TASK gives TiMnRhGe in F-43m (biaxially strained by +0.8% in the (001) plane) a calculated band gap of 0.32 eV.
LDA gives MgTlO6I in P312 a calculated band gap of 0.48 eV.
LDA predicts that Ag3PO4 (silver orthophosphate) in R3c has a calculated band gap of 0.52 eV.
HSE06 predicts that AgTlTe in Pnma has a calculated band gap of 1.12 eV.
HSE06 gives ScInW2O8 in P-3m1 a calculated band gap of 4.75 eV.
vdW-DF predicts that LiAl2TaO6 in Pnnm has a calculated band gap of 3.63 eV.
HISS predicts that AgCuAl2S4 in I-42m (on the lattice of AgCuAl2Se4) has a calculated band gap of 2.69 eV.
N12-SX gives Hf2GeAs3 in P-4m2 a calculated band gap of 0.00 eV.
HSE06 predicts that Ge2Si in Imma has a calculated band gap of 0.98 eV.
HISS gives SrCuO6I in P312 (+1.5% [1-100] uniaxial strain) a calculated band gap of 3.41 eV.
PBEsol predicts that InGa6P7 in I-4m2 has a calculated band gap of 1.34 eV.
r2SCAN-L gives Ru5Pt3 in P-6m2 a calculated band gap of 0.00 eV.
r²SCAN gives Pb6CdTe7 in I4/mmm a calculated band gap of 0.71 eV.
HSEsol predicts that Sr2Pt2Si5Ge in Amm2 has a calculated band gap of 0.00 eV.
HSE06+D3(BJ) predicts that ZrSn3S6Te2 in P3m1 has a calculated band gap of 0.00 eV.
HSE03 predicts that MgSeS in Cm has a calculated band gap of 1.13 eV.
HSE06 predicts that In4PBi3 in P-43m (on the lattice of In4AsBi3) has a calculated band gap of 0.00 eV.
sX-LDA predicts that B3PAsSb in P3m1 (at 2 GPa) has a calculated band gap of 0.71 eV.
HSE06 gives WMoRhRu in Pmmm a calculated band gap of 0.00 eV.
r²SCAN gives ordered Mo0.25W0.75C in Cm a calculated band gap of 0.00 eV.
HSE06 predicts that Ti3NbC2N2 in Cmmm has a calculated band gap of 0.00 eV.
HISS predicts that Mn3GaC in Pm-3m has a calculated band gap of 0.00 eV.
GW (G0W0@r2SCAN) predicts that SrSbS2Cl in C2/m has a calculated band gap of 2.59 eV.
HSE06 predicts that BaGeAs2O8 in C2/m (-3% biaxial strain in the (001) plane, other dimensions held) has a calculated band gap of 5.30 eV.